zincblende BeO, oxygen-site chlorine, 1 of 27 replaced by r2SCAN+D3(BJ)-ATM (remark: doubtful) -> cell spin magnetic moment 0.354 Bohr magnetons, maximum site-projected spin moment 0.004 Bohr magnetons
WMo2O6 (P42/mnm), (001) surface, 8.1 Å film by r2SCAN+rVV10 -> electronic DOS in a window of about ±0.2 eV centered on the Fermi energy 0.347 states/eV per atom